Q: What does PBE give for TlAlTi<sub>2</sub>S<sub>6</sub> (Pmm2) (remark: doubtful: it relaxed to a cell whose proportions differ from the given one's by over 8%)?
A: The volume is 27.3 Å³ per atom.

Task: estimate the PBEsol result for scandium tantalate (P-4m2) (at 9 gigapascals).
Answer: lattice constant a 3.446 Å, lattice constant c 5.030 Å, density 8.060 g/cm³, mean distance to the nearest neighbour 2.005 Å, shortest distance from O to its first shell of neighbours 1.974 Å and longest distance from O to its first shell of neighbours 2.036 Å

Q: What does GW (G0W0 from PBE) give for cubic aluminum arsenide (under +1.5% shear between [001] and [110])?
A: The theoretical smallest direct gap is 2.407 eV.
When unstrained AlAs (zinc blende, F-43m) is measured, the smallest direct gap is 3.03 eV (300 K).

Task: estimate the PBE0@PBE result for a nanosheet of gallium(III) nitride.
Answer: theoretical smallest direct gap 4.474 eV

Task: estimate the r2SCAN result for Rb<sub>6</sub>NiGe<sub>2</sub>O<sub>8</sub> (P-1).
Answer: net magnetic moment 0.00 μB per atom

Q: What does PBE give for Cs<sub>2</sub>TiWCl<sub>6</sub> (P-3m1)?
A: The formation energy is -1.33 eV per atom.

Q: What does PBE give for PtPd<sub>2</sub>NiSi<sub>4</sub> (Pm)?
A: The density of states within about 0.2 eV of the Fermi level is 0.278 states/eV per atom.

Q: What does PET-OMat-S (machine-learned potential) give for MnGa2Se4 (I-42m) (remark: not the ground state)?
A: The formation energy is -0.56 eV per atom.

Q: What does PBEsol give for LuRu3Si2 (P6/mmm)?
A: The formation energy is -0.63 eV per atom.

Task: estimate the LDA result for Ti<sub>2</sub>Pt<sub>3</sub>S<sub>2</sub>Se<sub>8</sub> (P-3m1) (at the lattice parameters of Zr<sub>2</sub>Pt<sub>3</sub>S<sub>2</sub>Se<sub>8</sub>) (remark: doubtful).
Answer: density of states within about 0.4 eV of the Fermi level 0.355 states/eV per atom

Task: estimate the PBEsol result for Pb2GeSi (R3m).
Answer: formation energy 0.35 eV per atom

Q: What does PBEsol give for YAl<sub>4</sub>N<sub>5</sub> (C2/m)?
A: The theoretical smallest direct gap is 2.322 eV.

Q: What does MACE-MPA-0 (machine-learned potential) give for rocksalt germanium monoselenide (remark: doubtful: it includes the strain energy of another functional's geometry)?
A: The formation energy is -0.22 eV per atom.
As measured, GeSe (Pnma) has a formation enthalpy of -50.3 kJ/mol (298.15 K).

Task: estimate the PET-OMAD-S (machine-learned potential) result for In<sub>7</sub>As<sub>6</sub>Sb (I-4m2).
Answer: lowest optical phonon at the zone centre (negative if imaginary) 31.31 cm⁻¹

Q: What does PBEsol give for a nanosheet of molybdenum trisulphide (+0.5% equibiaxial in-plane strain)?
A: The ionization potential is 6.10 eV.

Task: estimate the r2SCAN result for β-Ni2As2O7 (C2/m).
Answer: net magnetic moment 0.00 μB per atom